According to DFT (r2SCAN), MgMoCl$_6$ in R-3 has a volume per atom of 22.9 Å^3/atom.
According to MACE-MPA-0 (machine-learned potential), CsRbK$_2$Au$_2$Sb$_2$ in Pm has a volume per atom of 38.1 Å^3/atom.